optB88-vdW//r2SCAN+rVV10 gives the reaction HfCp(NMe2)3 → Hf(C5H5)(NMe2)2* + NMe2* (HfCp(NMe2)3 = (cyclopentadienyl)tris(dimethylamido)hafnium) at a full inhibitor layer of acetic acid (bound by AcOH → C2H3O2* + ½ H2; 7.4 per nm²) on bare W(110) surface (A = 1.48 nm² per cell) (remark: not checked against measurements; from a constrained structure, not a true saddle; the inhibitors move aside, over an unknown barrier) an ETS relative to the separated reactants of 7.23 eV, an ETS − EIS, with the adsorbed state as initial state (IS) of 8.02 eV and an ETS(inhibited) − ETS(uninhibited), each at its best site of 9.46 eV. rev-vdW-DF2 gives Ru(dmpd)2 adsorbed on Ru(0001) (dmpd: 2,4-dimethylpentadienyl) a minimum bond length from adsorbed-species carbon to surface ruthenium of 2.23 Å, a minimum bond length from adsorbed-species hydrogen to surface ruthenium of 1.97 Å, a longest C-H bond length in the adsorbate of 1.15 Å, a longest Ru-C bond length in the adsorbate of 2.47 Å, a longest C-C bond length in the adsorbate of 1.51 Å and an internal Ru-H bond length of the adsorbate of 1.99 Å. ωB97M-V/SMD//B3LYP-D4 gives the first transition state in the aqueous cleavage of the Si-O bond of Si(OSiH3)(OH)2-OH (a cluster model of SiO2) by HF with H3O⁺ (3 further explicit waters, etchant at 1 mol/L, its parts already together, associative path; at this point: Si-F forms and 3 H transfers) a Si–O(leaving group) Wiberg bond index of 0.61, an IAO atomic charge at the Si centre of 1.92 e, an IAO atomic charge on the departing O atom of -0.85 e and a Wiberg bond index (WBI) for the incipient Si–F bond of 0.20. r2SCAN+rVV10 gives adsorbed GeCl4 on the Si0.5Ge0.5(100)-2×1 surface with singly H-terminated dimers (one H per dimer atom) (undissociated, 0.82 molecules/nm²) (remark: one random arrangement of the alloy; at best metastable, as a reacted form is lower in r2SCAN+rVV10) a deformation energy of the surface of 0.02 eV, an adsorbate preparation energy of 0.00 eV, an E_int between the deformed adsorbate and surface of -0.37 eV, a nonlocal dispersion component of E_ads of -0.31 eV, a ΔE_ZPE on adsorption of 0.01 eV and a highest harmonic wavenumber of the adsorbate of 446 cm^-1. ωB97M-V//ωB97X-D3(BJ) predicts that the gas-phase dissociative ionization e⁻ + AcOMe → CH3OC(O)CH2⁺ (rearranged) + H + 2 e⁻ (parent molecule: methyl acetate) has a thermochemical threshold Eth(0 K) of 12.57 eV. transition-state theory on HSE06-D3(BJ)//r2SCAN+rVV10 gives the ligand transfer F* + AlH(CH3)2 → H* + AlF(CH3)2, which hands H to a top Ga atom (originally bonded to 3 F and 2 O) on β-Ga2O3(010) slab with a fluorinated surface holding 11.6 F per nm² (surface area of 1.37 nm² per cell) (remark: r2SCAN+rVV10 missed its lab check on barriers; a lower path may exist; the products lie above the transition state; the surface is metastable, as it has a lower form) a log10 k (k in s⁻¹) at 150 °C, starting from the adsorbed state of 7.3, a log10 k (k in s⁻¹) at 250 °C, starting from the adsorbed state of 8.3 and a log10 k (k in s⁻¹) at 350 °C, starting from the adsorbed state of 9.0. HSE06 on r2SCAN geometries predicts that an O atom (bonded to 2 In and 1 Ga; 3.16 Å from the defect) at an O vacancy (charge +2; the missing O was bonded to 1 In, 1 Ga and 1 Zn; nearest metals Zn at 1.9 Å, In at 2.2 Å, Ga at 2.5 Å, Ga at 3.2 Å and Ga at 3.3 Å) in a-InGaZnO4 (low density, 4.75 g/cc) (remark: such values missed their lab check; a learned potential made the glass) has a ¹⁷O C_Q of 6.23 MHz. RPA@PBEsol//r2SCAN+rVV10 predicts that HF on the fluorinated rutile TiO2(110) surface carrying 5.2 terminal and 5.2 bridging F atoms per nm² (undissociated, 0.87 molecules/nm²) (remark: not checked against measurements; depends on the slab's thickness; the surface is metastable, as it has a lower form) has an adsorbate binding energy Eb (more negative = stronger binding) of -0.17 eV. r2SCAN predicts that an In atom (bonded to 6 O; 3.45 Å from the defect) at interstitial H (charge -1; as H on metal; nearest metals Zn at 1.6 Å, In at 1.9 Å, In at 2.4 Å, In at 3.1 Å and In at 3.2 Å) in amorphous indium gallium zinc oxide with an atomic ratio of In:Ga:Zn = 4:2:3 (remark: not checked against measurements; a learned potential made the glass; usually not the lowest form at this charge; includes a lasting rearrangement of the glass; without the cell's charged background, about 0.2 eV higher per unit of positive charge; with the core hole its sign may differ) has an initial-state contribution to the In 1s binding energy shift from the average over In atoms in the defect-free film of -0.25 eV and a change in the atom's initial-state In 1s binding energy on introducing the defect of 0.01 eV. HSE06 gives V_O near the nitrided SiO2/polar-face 4H-SiC interface (C-face 4H-SiC(000-1) with nitrided SiO2, site bonded to 2 Si in the amorphous SiO2, 1.5 Å from interface 2) (remark: one site in one model; a metastable level; this method missed its lab check; includes rebonding) a vertical (+1 → 0) level relative to the valence band maximum of 4H-SiC of 2.82 eV, a relaxation energy after the vertical transition from charge +1 to 0 of 2.35 eV and a mass-weighted structural difference between the equilibrium geometries in charge states +1 and 0 of 10.4 amu^½ Å. B2GP-PLYP-D3(BJ)//ωB97X-D3(BJ) predicts that the splitting of a free SbOBr3 molecule into neutral SbOBr2 and Br fragments (remark: not checked against measurements) has a bond dissociation energy D_0 of 2.33 eV. rev-vdW-DF2 gives a vacancy on an inner site of N in free-standing monolayer WSi2N4 (remark: not checked against measurements) a formation energy for charge state q = 0, with N2 gas as the source of 4.64 eV. ωB97M-V gives the gas-phase reaction In(NMe2)3 + H2S → In(NMe2)2(SH) + HNMe2 (remark: not checked against measurements; the reactants first form a complex; the barrier from the reactants' complex may be much higher) a ΔH^‡ at 298 K for one step, referenced to isolated reactants of -28.0 kJ/mol, a GTS − ΣG(separated reactants) at 298 K and 1 bar, one step of 21 kJ/mol, a GTS − ΣG(separated reactants) at 500 K and 1 bar, one step of 53 kJ/mol, a GTS − ΣG(separated reactants) at 700 K and 1 bar, one step of 85 kJ/mol and an activation entropy at 298 K and 1 bar for a single step, relative to separated reactants of -165 J/(mol K). r2SCAN+rVV10 predicts that hydroxylated bixbyite Y2O3(111), with 3.1 bridging OH per nm² (remark: a thin slab's edges, which may be those of its other face) has a valence-band maximum (VBM) referenced to the vacuum level of -5.10 eV and a conduction band edge energy on the absolute vacuum scale of -1.26 eV. HSE06 on r2SCAN geometries predicts that an O atom (neighbours Zn at 1.98 Å (which has 4 O), In at 2.14 Å (5 O), In at 2.20 Å (5 O), In at 2.27 Å (6 O); 2.69 Å from the defect) at an O vacancy holding one H (charge +1; as H on metal; the missing O was bonded to 3 In and 1 Ga; nearest metals Ga at 1.8 Å, In at 2.2 Å, In at 2.3 Å, In at 2.3 Å and In at 3.4 Å) in amorphous indium gallium zinc oxide with an atomic ratio of In:Ga:Zn = 5:1:3 (remark: such values missed their lab check; a learned potential made the glass) has a ¹⁷O C_Q of 2.90 MHz and an asymmetry parameter η of the electric field gradient tensor of 0.54. PBEsol ΔSCF on r2SCAN+rVV10 geometries gives a C atom (in CH3In; bonded to 3 H and In) of reacted InMe3 (split into CH3In (on Si) and 2 × CH3 (on Si)) on 2×1-reconstructed Si(100) slab with both atoms of every dimer singly H-terminated (surface coverage 0.85 nm⁻²) (remark: not checked against measurements; other products may be lower) a chemical shift ΔEb of the C 1s core level relative to C with 3 H and one In as bonded neighbours in an isolated In(CH3)3 molecule of -1.10 eV.